Calculated properties

We ran RPBE at r2SCAN's lattice on the Au–F complex (Au(Si)–F(i)) in Si (silicon) (charge state -1, C1 symmetry, close to Cs) and found that its length of the F–Si bond at the defect center in a supercell of 64 lattice sites with single-k-point sampling is 1.651 Å.